Calculated properties

Li at the Mo position (12-fold site) in Mo3B2 (molybdenum boride) [P4/mbm] (1 in every 18 substituted) was studied in r2SCAN, where its density of states within about 0.4 eV of the Fermi energy equals 0.444 states/eV per atom.
Within r2SCAN, a neutral Sr-on-Ca antisite defect (site 2 of 2) in SrCa2YSe4 (strontium calcium yttrium selenide) [P2/m] (calculated in a cell of 32 atoms) is found to have a mean radial shift ⟨Δr⟩ of the defect's first neighbours (negative if inward) of 0.069 angstrom and a displacement d_max of the most displaced host atom of 0.074 angstrom.
A neutral Sr vacancy in Cs2SrMgBi2 intermetallic [P-4m2] (24-atom cell, chemical potentials of the pure elements) was studied in PBEsol, where its formation energy E_f equals 3.3 eV.
The (11-20) surface plane of FeCo3Pd2 intermetallic [P3m1] (slab thickness = 3.9 Å) was studied in r2SCAN, where its E_surf equals 2.0 J/m2.
Within LDA, a neutral Ga vacancy in Ca3GaN (calcium gallium nitride) [Pm-3m] (35-atom cell, chemical potentials of the pure elements) is found to have a formation energy E_f of 0.9 eV.
A neutral Ga-on-As antisite (next to 1 Ga and 5 In) in In4Ga3As2Sb5 [P1] (28-atom cell, from the pure elements) was studied in HSE06 (remark: doubtful: it includes the strain energy of another functional's geometry), where its formation energy E_f equals 0.5 eV.
Be2SnPbSb4 (beryllium tin lead antimonide) [I-4] was studied in PET-OMAD-S (machine-learned potential), where its transverse elastic wave velocity in the polycrystal equals 1.956 km/s and its Debye characteristic temperature from elastic data equals 214.0 K.
Within r2SCAN, the (001) surface of NiAu6Cu5 [Immm] (11.9 Å film) is found to have a mean nearest-neighbour (NN) spacing of 2.640 angstrom, a height difference between the highest and lowest nuclei in the film of 10.13 angstrom and a smallest interatomic separation of 2.609 angstrom.
Within PET-MAD-S 1.6 (machine-learned potential), Hg5S2Se2Te [I-4m2] is found to have a heat of formation of -0.2 eV per atom.
Within OFR2, CrMoAg6S8 (chromium molybdenum silver sulfide) [Amm2] is found to have a max. atomic spin moment m_s of 1.810 μB.
Within HSE06+D3(BJ), a sheet of Zr2NbTe6 (zirconium niobium telluride) [C2/m] (2 monolayers) is found to have a calculated band-gap energy of 0.0 eV.
Within PET-OMat-S (machine-learned potential), Ir substituting for Cu in stannite Cu2ZnGeS4 [I-42m] (1 in 8) is found to have a substitutional energy of 2.4 eV.